Within DFT (PBEsol), the (0001) surface plane of Cu₃Si [No. 194] (10.2 Å film) is found to have an electronic DOS in a window of about ±0.2 eV centered on the Fermi energy of 0.372 states/eV per atom.

Ru₂Ir₂Co₅Pt [No. 12] was studied in r2SCAN meta-GGA, where its magnetic moment equals 1.18 μB per atom.

Within PET-OMat-S (machine-learned potential), a neutral vacancy on the Mn sublattice (v_Mn) (next to 2 Al, 6 Mn and 6 V) in V₅Mn₆Al [No. 71] (24-atom cell, from the pure elements) is found to have an E_form of 2.28 eV.

Within r2SCAN meta-GGA, the (010) surface plane of Zr₂ZnAl [No. 38] (8.4 Å film) is found to have an electronic DOS in a window of about ±0.2 eV centered on the Fermi energy of 1.036 states/eV per atom.

Y₄HfZr₂O₁₂ [No. 2] was studied in r²SCANh, where its calculated Eg equals 5.73 eV.

Within DSH, neutral antisite Al on the P sublattice (AlP) (site 2 of 3) in Al₇P₆As [No. 44] (28-atom cell) (remark: doubtful: the moment doesn't fit the electron count, so bands are partly filled on this k-mesh) is found to have a calculated energy separation between the highest filled and lowest empty states of 0.000 eV, a total magnetic moment per cell of 1 μB and a maximum local spin moment of 0.117 μB.

Ti at the Pd position (TiPd) in pyrite-type PdSe₂ (1 in 8) was studied in SevenNet-0 (machine-learned potential), where its substitutional energy equals -2.08 eV.

Hg at the Tl position (HgTl) in Tl₃TaS₄ [No. 217] (1 in 12) was studied in r2SCAN meta-GGA, where its substitutional energy equals 1.71 eV.

Within r2SCAN meta-GGA, a neutral vacancy on the Ga sublattice (VGa) (site 1 of 4) in Ti₃Ga₅ [No. 47] (32-atom cell) is found to have an average outward displacement of the defect's nearest neighbors of -0.049 angstrom and a largest displacement magnitude among host-lattice atoms of 0.137 angstrom.

Co₇Ni₂Cu [No. 156] was studied in r²SCAN+rVV10, where its formation energy from the elements equals 0.01 eV per atom.

Os₂SiGe [No. 4] was studied in HSE06 hybrid DFT, where its calculated Eg equals 1.01 eV.

ScHf₅N₅ [No. 2] was studied in r²SCAN+SOC, where its electronic DOS in a window of about ±0.4 eV centered on the Fermi energy equals 0.309 states/eV per atom.

The (112̄0) surface plane of TiCuAl [No. 187] (10.5 Å film) was studied in DFT-LDA (remark: doubtful: it includes the strain energy of another functional's geometry), where its surface energy per unit area equals 2.12 J m-2.

Cu at the Ni position (CuNi) in L21 Rh₂NiSn (1 in 8) was studied in r2SCAN meta-GGA, where its a equals 6.149 angstrom, its average bond length at the dopant site (8 nearest neighbors) equals 2.690 angstrom and its relative change in mean atomic volume equals 0.456 %.

The (100) surface plane of Rb₂PtTe₂ [No. 71] (10.0 Å film) was studied in HISS+SOC (remark: doubtful), where its work function φ equals 3.33 eV.

Within DFT-LDA, a freestanding sheet of SbNbSe₄ [No. 12] (1 layer) (remark: doubtful: it includes the strain energy of another functional's geometry) is found to have a formation energy from the elements of -0.41 eV per atom.